First-principles data

[DFT (LDA)] CdNa2SnTe4 in I-42m, (1 0 0)-oriented surface, 8.2 Å thick film: VBM depth below vacuum = 5.61 eV
[DFT (LDA)] diamond (C), (1 1 1)-oriented surface, H-capped slab of thickness 8.2 Å: VBM depth below vacuum = 3.91 eV
[DFT-PBE] Ge2BiSbTe5 in Cm, (010) surface, 6.1 Å film: VBM depth below vacuum = 4.27 eV
[DFT-PBEsol] AlGa2As3 in P3m1, (11-20) surface, 6.0 Å film: VBM depth below vacuum = 5.15 eV
[DFT-PBEsol] Cu2O3Sr in Cmmm, (1 0 0)-oriented surface, 7.8 Å thick film: VBM depth below vacuum = 4.27 eV
[DFT-PBE] GaMo4S8 in F-43m, (0 0 1)-oriented surface, 4.9 Å thick film: VBM depth below vacuum = 4.84 eV
[DFT-HSE06] GeSi3Sn2 in Imm2, (1 0 0)-oriented surface, H-capped slab of thickness 4.2 Å: VBM depth below vacuum = 5.25 eV
[revPBE] PdSSe in Pca2_1, (0 1 0)-oriented surface, 11.4 Å thick film: VBM depth below vacuum = 5.07 eV